Simulation summary

With DFT (PBEsol), we obtain for rock-salt tantalum(III) nitride a mean density of states in a window of roughly ±0.2 eV centred on EF of 0.410 states/eV per atom, a ⟨vF⟩ of 9.732 10⁵ m/s, a Hill-averaged shear modulus GH of 130.1 GPa, a Young's modulus (Voigt–Reuss–Hill average) of 348.2 GPa, a stiffness matrix element C11 of 783.9 GPa and a stiffness matrix element C12 of 145.9 GPa. As measured, TaN (ε, P-62m) has a Young's modulus of 575.65 GPa (293 K). Calculations on LaFe2CoC (space group P4/mmm) with HLE17 yield a mean density of states in a window of roughly ±0.2 eV centred on EF of 0.827 states/eV per atom, a DOS spin polarization near EF of -88.21 % and a highest spin moment of any atom of 2.627 μ_B. Calculations on Fe₂Co₂In intermetallic (space group R3̄m) with PBEsol+SOC yield a mean density of states in a window of roughly ±0.2 eV centred on EF of 0.624 states/eV per atom, a highest spin moment of any atom of 2.563 μ_B and a highest atom-resolved orbital moment mL in absolute value of 0.071 μ_B. With DFT (PBEsol), we obtain for Ge₃Si₆C (space group Imm2) a mean density of states in a window of roughly ±0.2 eV centred on EF of 0.050 states/eV per atom.